Calculated properties

| Crystal | Theory | Remark | Result |
|---|---|---|---|
| Sr2TiO4(001) [I4/mmm] deposited on GaAs(100) [F-43m], fit 2 | r2SCAN+rVV10 with HSE06 band edges | - | valence offset (film less substrate) -3.02 eV; conduction offset (film less substrate) -0.789 eV |
| TeO2(101) [P41212] deposited on HfSe2(0001) [P-3m1], fit 2 | r2SCAN+rVV10 with HSE06 band edges | - | valence offset (film less substrate) -1.01 eV; conduction offset (film less substrate) 2.11 eV |
| AlSb(110) [F-43m] deposited on IrAs3(110) [Im-3] | r2SCAN+rVV10 with HSE06 band edges | - | valence offset (film less substrate) -0.618 eV; conduction offset (film less substrate) 0.208 eV |
| Cs2ZrCl6(111) [Fm-3m] deposited on InN(0001)A [P63mc] | r2SCAN+rVV10 with HSE06 band edges | - | valence offset (film less substrate) -3.07 eV; conduction offset (film less substrate) 1.17 eV |
| Li3As(10-10) [P63/mmc] deposited on BN(0001) [P63/mmc], fit 2 | r2SCAN+rVV10 with HSE06 band edges | - | valence offset (film less substrate) 3.77 eV; conduction offset (film less substrate) -0.669 eV |
| ThOTe(001) [P4/nmm] deposited on RbF(100) [Fm-3m] | r2SCAN+rVV10 with HSE06 band edges | - | valence offset (film less substrate) 2.52 eV; conduction offset (film less substrate) -4.68 eV |
| In6S7(001) [P21/m] deposited on GeO2(10-11) [P3121] | r2SCAN+rVV10 with HSE06 band edges | - | valence offset (film less substrate) 3.61 eV; conduction offset (film less substrate) -1.11 eV |
| BeO(10-10) [P63mc] deposited on Si3Ge(210) [P-4m2] [diamond structure (310)] | r2SCAN+rVV10 with HSE06 band edges | - | valence offset (film less substrate) -3.77 eV; conduction offset (film less substrate) 5.00 eV |
| I4/mmm Sr2TiO4(110) on Pnma MgB4(001) | r2SCAN+rVV10 with HSE06 band edges | - | valence offset (film less substrate) -3.78 eV; conduction offset (film less substrate) -0.918 eV |
| InAs(110) [F-43m] deposited on LaAlO3(11-20) [R-3c] | r2SCAN+rVV10 with HSE06 band edges | - | valence offset (film less substrate) 2.92 eV; conduction offset (film less substrate) -2.03 eV |
| PbSe(100) [Fm-3m] deposited on Ca4P2O(001) [I4/mmm] | r2SCAN+rVV10 with HSE06 band edges | - | valence offset (film less substrate) 0.776 eV; conduction offset (film less substrate) -0.949 eV |
| Rb2P3(011) [Fmmm] deposited on LiH(100) [Fm-3m] | r2SCAN+rVV10 with HSE06 band edges | - | valence offset (film less substrate) 1.57 eV; conduction offset (film less substrate) -1.03 eV |
| P-3m1 Sm2O2Se(01-11) on C2/c CaGa4O7(110) | r2SCAN+rVV10 with HSE06 band edges | 4f levels left out | valence offset (film less substrate) 2.31 eV; conduction offset (film less substrate) 0.796 eV |
| MgAl2O4(110) [Fd-3m] deposited on HgCdTe2(100) [P-4m2] [zincblende (110)] | r2SCAN+rVV10 with HSE06 band edges | - | valence offset (film less substrate) -3.01 eV; conduction offset (film less substrate) 3.83 eV |
| CaZnF4(001) [I41/a] deposited on AlGa3N4(010) [Cm] [wurtzite (11-20)] | r2SCAN+rVV10 with HSE06 band edges | - | valence offset (film less substrate) -3.34 eV; conduction offset (film less substrate) 0.749 eV |
| BaMoO4(001) [I41/a] deposited on BaTiO3(100) [Amm2] | r2SCAN+rVV10 with HSE06 band edges | - | valence offset (film less substrate) -1.42 eV; conduction offset (film less substrate) 0.588 eV |
| C(111) [Fd-3m] deposited on Ag2MoO4(110) [Fd-3m] | r2SCAN+rVV10 with HSE06 band edges | - | valence offset (film less substrate) 0.585 eV; conduction offset (film less substrate) 2.39 eV |
| TiO2(101) [I41/amd] deposited on FeAs2(010) [Pnnm] | r2SCAN+rVV10 with HSE06 band edges | - | valence offset (film less substrate) -2.23 eV; conduction offset (film less substrate) 0.0381 eV |
| BeAl2O4(010) [Pnma] deposited on SiC(110) [F-43m] | r2SCAN+rVV10 with HSE06 band edges | - | valence offset (film less substrate) -3.39 eV; conduction offset (film less substrate) 2.79 eV |
| MgH2(110) [P42/mnm] deposited on WSe2(0001) [P63/mmc] | r2SCAN+rVV10 with HSE06 band edges | - | valence offset (film less substrate) -2.18 eV; conduction offset (film less substrate) 1.29 eV |
| RuAl2(111) [Fddd] deposited on La2O3(110) [Ia-3] | r2SCAN+rVV10 with HSE06 band edges | - | valence offset (film less substrate) 4.12 eV; conduction offset (film less substrate) -0.192 eV |
| R-3 CrGeTe3(0001) on Fd-3m Ge(111) | r2SCAN+rVV10 with HSE06 band edges | - | valence offset (film less substrate) -0.403 eV |
| MgPdF6(01-12) [R-3] deposited on SiO2(10-10) [P3221] | r2SCAN+rVV10 with HSE06 band edges | - | valence offset (film less substrate) -0.968 eV |
| ZnS(110) [F-43m] deposited on ZnAl2Se4(100) [I-4] | r2SCAN+rVV10 with HSE06 band edges | - | valence offset (film less substrate) -0.108 eV; conduction offset (film less substrate) 0.0674 eV |
| HoAuSn(110) [F-43m] deposited on CuGaSe2(110) [I-42d] | r2SCAN+rVV10 with HSE06 band edges | 4f levels left out | valence offset (film less substrate) 0.982 eV; conduction offset (film less substrate) -0.342 eV |
| Li2O(111) [Fm-3m] deposited on BaO(100) [Fm-3m] | r2SCAN+rVV10 with HSE06 band edges | - | valence offset (film less substrate) -0.743 eV; conduction offset (film less substrate) 2.70 eV |
| NaCl(100) [Fm-3m] deposited on AlSb(100) [F-43m] | r2SCAN+rVV10 with HSE06 band edges | - | valence offset (film less substrate) -4.61 eV; conduction offset (film less substrate) 0.520 eV |
| Nd2O2Se(0001) [P-3m1] deposited on Al2O3(0001) [R-3c] | r2SCAN+rVV10 with HSE06 band edges | 4f levels left out | valence offset (film less substrate) 1.82 eV; conduction offset (film less substrate) -3.40 eV |
| Pnma SrZrO3(001) on P-4m2 InGaP2(100) [zincblende (110)] | r2SCAN+rVV10 with HSE06 band edges | - | valence offset (film less substrate) -2.88 eV; conduction offset (film less substrate) 0.638 eV |
| CuAlO2(01-12) [R-3m] deposited on GeTe(11-20) [R3m] | r2SCAN+rVV10 with HSE06 band edges | - | valence offset (film less substrate) -1.18 eV; conduction offset (film less substrate) 1.61 eV |
| CuAlSe2(101) [I-42d] deposited on YOF(0001) [R-3m] | r2SCAN+rVV10 with HSE06 band edges | - | valence offset (film less substrate) 3.18 eV; conduction offset (film less substrate) -1.17 eV |
| Immm Na2PtO2(001) on I-42d CuInS2(110) | r2SCAN+rVV10 with HSE06 band edges | - | valence offset (film less substrate) 0.599 eV; conduction offset (film less substrate) 2.60 eV |